First-principles data

| formula | functional | remark | result |
|---|---|---|---|
| SnS2/SnS bilayer | r2SCAN+rVV10 with HSE06 band edges | unreliable, as it has next to no gap; this method failed a lab check: barrier for holes | valence band lineup (bottom layer measured from the top layer) 2.03 eV |
| ZnSe (110) [F-43m]/PbTiO3 (100) [P4mm] heterojunction | r2SCAN+rVV10 with HSE06 band edges | - | valence band lineup (film measured from the substrate) 0.467 eV; conduction band lineup (film measured from the substrate) -0.0485 eV |
| Fm-3m TiC(100) on P2/c MgWO4(010) | r2SCAN+rVV10 with HSE06 band edges | this method failed a lab check: a barrier's change between two metals on one substrate | electron injection barrier 0.764 eV; hole injection barrier 4.05 eV |
| Ir (100) [Fm-3m]/RbLaO2 (10-14) [R-3m] | r2SCAN+rVV10 | this method failed a lab check: work of separation | work of interfacial separation 1.37 J/m^2 |